With r²SCAN ΔSCF on r²SCAN+rVV10 geometries, we obtain for a surface O atom (bonded to 2 Al; 0.9 Å below the surface's top heavy atom) of bare amorphous Al2O3 (remark: one small patch, and a learned potential made the glass) a core-level O 1s binding energy (from the vacuum level, calibrated to one measured line) of 536.95 eV, a core-level O 1s binding-energy shift (relative to the substrate's own line) of 0.08 eV, an initial-state part of the O 1s shift (relative to the substrate's own line) of -0.03 eV and a final-state (screening) part of the O 1s shift (relative to the substrate's own line) of 0.11 eV.
With r²SCAN ΔSCF on r²SCAN+rVV10 geometries, we obtain for an O atom (in Cl2MoO; bonded to Mo) of the adsorbed product of the step O-MoOCl3* + H → O-MoOCl2* + HCl (earlier: MoOCl4 binds at O-H and loses Cl as HCl) on (101) face of alpha-cristobalite SiO2 carrying 4.9 hydroxyls per square nanometre as single silanols (surface coverage 0.61 nm⁻²) (remark: its lab check passed, but had no case like this; the product may have lower forms) a core-level O 1s binding energy (from the vacuum level of the adsorbate-free surface, calibrated to one measured line) of 537.37 eV, a core-level O 1s binding-energy shift (relative to the substrate's own line) of -0.60 eV, an initial-state part of the O 1s shift (relative to the substrate's own line) of 0.86 eV and a final-state (screening) part of the O 1s shift (relative to the substrate's own line) of -1.46 eV.